Nb5Si3 in Fmmm, substitutional Ta impurity at the Nb site (Ta_Nb) (11-fold site), substitution level 1/20 by PET-OMAD-S (machine-learned potential) → substitution energy E_sub 0.08 eV
BaPdAg2In4 in R-3m, substitutional Fe impurity at the Pd site (Fe_Pd), substitution level 1/4 by r²SCAN+rVV10 → substitution energy E_sub 1.78 eV